DFT results

With r²SCAN, we obtain for interstitial O near the interface of SiO2 on the polar faces of 4H-SiC (4.6 Å into the 4H-SiC from interface 1, the Si face, (0001), of 4H-SiC against SiO2, bonded to 1 C + 1 Si at charge 0, bonded to 3 Si at charge -2) (remark: one site in one model; the same calculation in HSE06 missed its lab check) an ε(0/-2) − E<sub>VBM</sub>, 4H-SiC of 2.46 eV.